Calculated properties

Ga5AsSb4 [I-4m2] by DFT-PBE → lattice constant a 4.340 Å, lattice constant c 30.50 Å, density 5.265 g/cm³, mean distance to the nearest neighbour 2.641 Å, shortest distance from Ga to its first shell of neighbours 2.563 Å, longest distance from Ga to its first shell of neighbours 2.677 Å